Calculated properties

| crystal | symmetry | system | theory | median heat-carrier speed in the least thermally conductive direction [km/s] | κ-weighted median phonon lifetime for transport along the least conductive direction [ps] |
|---|---|---|---|---|---|
| monoclinic As2Mo2O12Sr | #14 | T = 600 K | DFT (r2SCAN) | 1.4 | 2.0 |